DFT results

double perovskite OsFeCa2O6, gap: HSE06 | an index that was given by hand (remark: with an index that was given by hand) | mask's difference in best focus between two pitches 12.7 nm | thickness for an optical density of 3 at 193 nm 111 nm | contrast of the mask's dense lines 99.7 % | film's refractive index n at 193 nm 3.40 | film's extinction coefficient k at 193 nm 0.89
Zr2Ni [I4/mcm], gap: HSE06 | Meep, on PBEsol | mask's difference in best focus between two pitches 12.5 nm | contrast of the mask's dense lines 92.4 %
Ca3Ni4Si4 [Immm], gap: HSE06 | Meep, on PBEsol | mask's difference in best focus between two pitches 6.7 nm | contrast of the mask's dense lines 96.3 %
Cu4SrAs2 [R-3m, no. 166], gap: HSE06 | Meep, on r²SCAN+rVV10 | mask's difference in best focus between two pitches 5.6 nm | contrast of the mask's dense lines 96.0 %
SnIr2Sb [P-6m2, no. 187], gap: HSE06 | an index that was given by hand (remark: with an index that was given by hand) | mask's difference in best focus between two pitches 10.6 nm | thickness for an optical density of 3 at 193 nm 44 nm | contrast of the mask's dense lines 92.1 % | film's refractive index n at 193 nm 1.35 | film's extinction coefficient k at 193 nm 2.50
SnCdCu2Te4 [I-42m, no. 121], gap: own | Meep, on r²SCAN+rVV10 | mask's difference in best focus between two pitches 8.7 nm | contrast of the mask's dense lines 93.2 %
Tl3Sr7N2 [Cmmm, no. 65], gap: HSE06 | an index that was given by hand (remark: with an index that was given by hand) | mask's difference in best focus between two pitches 16.4 nm | thickness for an optical density of 3 at 193 nm 92 nm | contrast of the mask's dense lines 95.4 % | film's refractive index n at 193 nm 0.85 | film's extinction coefficient k at 193 nm 1.23
Rh2Se3 [Pbcn, no. 60], gap: HSE06 | Meep, on r²SCAN | mask's difference in best focus between two pitches 6.7 nm | contrast of the mask's dense lines 98.4 %
BiCa2 [I4/mmm, no. 139], gap: own | Meep, on r²SCAN with the gap of VASP's r²SCAN+rVV10 | mask's difference in best focus between two pitches 13.3 nm | contrast of the mask's dense lines 93.5 %
ReV3 [Fm-3m, no. 225], gap: HSE06 | Meep, on r²SCAN | mask's difference in best focus between two pitches 15.3 nm | contrast of the mask's dense lines 91.3 %
Fe2MoB4 [Immm, no. 71], gap: HSE06 | an index that was given by hand (remark: with an index that was given by hand) | mask's difference in best focus between two pitches 5.9 nm | thickness for an optical density of 3 at 193 nm 43 nm | contrast of the mask's dense lines 93.9 % | film's refractive index n at 193 nm 2.00 | film's extinction coefficient k at 193 nm 2.45
In3CuAs2Se2 [P-4m2, no. 115], gap: HSE06 | an index that was given by hand (remark: with an index that was given by hand) | mask's difference in best focus between two pitches 18.2 nm | thickness for an optical density of 3 at 193 nm 54 nm | contrast of the mask's dense lines 93.1 % | film's refractive index n at 193 nm 0.48 | film's extinction coefficient k at 193 nm 2.17
ZrSi2-type HfGe2, gap: HSE06 | Meep, on r²SCAN | mask's difference in best focus between two pitches 9.9 nm | contrast of the mask's dense lines 90.8 %
V12Ge3Sb [Pmmm], gap: HSE06 | an index that was given by hand (remark: with an index that was given by hand) | mask's difference in best focus between two pitches 13.4 nm | thickness for an optical density of 3 at 193 nm 53 nm | contrast of the mask's dense lines 92.2 % | film's refractive index n at 193 nm 1.01 | film's extinction coefficient k at 193 nm 2.13
MnCs3H5 [I4/mcm, no. 140], gap: HSE06 | Meep, on r²SCAN with the gap of HSE06 | mask's difference in best focus between two pitches 14.6 nm | contrast of the mask's dense lines 99.9 %
V2CuO6 [P-1, no. 2], gap: HSE06 | Meep, on r²SCAN+U with the gap of HSE06 | mask's difference in best focus between two pitches 11.4 nm | contrast of the mask's dense lines 100 %
PtSbS [P213, no. 198], gap: HSE06 | Meep, on r²SCAN | mask's difference in best focus between two pitches 5.9 nm | contrast of the mask's dense lines 95.8 %
Fe5GdSi3 [P4/mmm, no. 123], gap: HSE06 | an index that was given by hand (remark: with an index that was given by hand) | mask's difference in best focus between two pitches 10.8 nm | thickness for an optical density of 3 at 193 nm 59 nm | contrast of the mask's dense lines 94.0 % | film's refractive index n at 193 nm 1.25 | film's extinction coefficient k at 193 nm 1.87
FeB-type TiB, gap: HSE06 | Meep, on r²SCAN | mask's difference in best focus between two pitches 7.7 nm | contrast of the mask's dense lines 93.9 %
chalcopyrite InCuTe2, gap: HSE06 | Meep, on r²SCAN+rVV10 with the gap of HSE06 | mask's difference in best focus between two pitches 6.1 nm | contrast of the mask's dense lines 94.6 %
Er2Rh3Si [R-3m], gap: HSE06 | an index that was given by hand (remark: with an index that was given by hand) | mask's difference in best focus between two pitches 11.8 nm | thickness for an optical density of 3 at 193 nm 56 nm | contrast of the mask's dense lines 93.2 % | film's refractive index n at 193 nm 1.16 | film's extinction coefficient k at 193 nm 2.00
Zr3CBi [Cmcm, no. 63], gap: HSE06 | Meep, on PBEsol | mask's difference in best focus between two pitches 7.7 nm | contrast of the mask's dense lines 93.5 %
SnGaTi4 [P-6m2, no. 187], gap: HSE06 | Meep, on r²SCAN+rVV10 | mask's difference in best focus between two pitches 5.7 nm | contrast of the mask's dense lines 95.2 %
PtSc2O4 [I4/mmm], gap: HSE06 | an index that was given by hand (remark: with an index that was given by hand) | mask's difference in best focus between two pitches 10.2 nm | thickness for an optical density of 3 at 193 nm 74 nm | contrast of the mask's dense lines 99.9 % | film's refractive index n at 193 nm 4.30 | film's extinction coefficient k at 193 nm 1.28